Computed values

Hf substituting for In (6-fold site) in Pt2In3 (P-3m1) (1 in 18) was studied in PET-MAD-S 1.6 (machine-learned potential), where its substitution energy equals -0.93 eV. Within optPBE-vdW, AlY3(111) (#221) (10.9 Å thin film) (remark: doubtful: it includes the strain energy of another functional's geometry) is found to have a surface energy of 1.09 J/m². CoCu5Ti6(001) (#12) (12.6 Å thin film) was studied in r2SCAN meta-GGA, where its density of states within about 0.2 eV of the Fermi level equals 0.796 states/eV per atom, its spin polarisation near the Fermi level equals 29.33 % and its largest spin moment on one atom equals 1.519 μB. Within r2SCAN meta-GGA, O3Se5SiSn3 (#5) is found to have a mean distance from O to its nearest neighbour of 1.861 Å and a mean distance from Se to its nearest neighbour of 2.446 Å. A neutral Si vacancy (next to 4 Si, 2 Ti and 2 Zr) in ZrTiCu2Si4 (P4mm) (32-atom cell) was studied in HSE06 hybrid DFT, where its density of states within about 0.4 eV of the Fermi level equals 0.344 states/eV per atom. Within HISS, the (11-20) surface of HgZn4Se2Te3 (R3m) (6.3 Å film) is found to have a calculated smallest direct gap of 2.610 eV. Within MACE-MPA-0+D3(BJ) (machine-learned potential), double perovskite La2NiO6Ti is found to have a volume of 12.2 Å³ per atom. The Mn_W defect (site 1 of 3) in N3W2 (#8) (1 out of 12) was studied in DFT (PBEsol), where its density of states within about 0.4 eV of the Fermi level equals 0.312 states/eV per atom. Sr3CaN2H2 (R-3m) was studied in PET-OMAD-S (machine-learned potential), where its bulk modulus equals 46 GPa. CeCrS3 (#62) was studied in MS0, where its net moment equals 0.79 μB per atom. Ge3LaPt(100) (#10) (12.7 Å thin film) was studied in HISS, where its density of states within about 0.2 eV of the Fermi level equals 0.302 states/eV per atom. GeHf2 (#140) was studied in HSEsol, where its density of states within about 0.4 eV of the Fermi level equals 0.278 states/eV per atom. Within vdW-DF3-opt1, La5Pb3Zn (#193) is found to have an energy of formation of -0.57 eV per atom. Within DFT (PBEsol), BCo6Si2 (#189) is found to have a lattice constant a of 6.235 Å, a lattice constant c of 2.609 Å, a density of 7.953 g/cm³, a mean distance to the nearest neighbour of 2.187 Å and a mean distance from Si to its 11 nearest neighbours of 2.398 Å. AlCa4Zn(110) (#123) (13.0 Å thin film) was studied in r2SCAN meta-GGA, where its work function equals 3.02 eV. Within mBEEF, the Ca_Ba× defect in BaCaGe2Zn2 (#164) (periodic cell with 24 atoms) is found to have a density of states within about 0.4 eV of the Fermi level of 0.229 states/eV per atom.